{"compound": "gaseous GaH2Cl⁺", "system": "doublet, cation of: chlorodihydridogallium", "method": "ωB97X-D3(BJ)", "highest Hirshfeld spin population on one H atom": 0.38, "Hirshfeld spin population on the Cl atom": 0.43}
{"compound": "gaseous GaH2F⁺", "system": "doublet, rearranged, cation of: fluorodihydridogallium", "method": "ωB97X-D3(BJ)", "highest Hirshfeld spin population on one H atom": 0.28, "Hirshfeld spin population on the F atom": 0.03}
{"compound": "gaseous GeH3I⁻", "system": "doublet, anion of: iodogermane", "method": "ωB97X-D3(BJ)", "highest Hirshfeld spin population on one H atom": 0.10, "Hirshfeld spin population on the I atom": 0.29}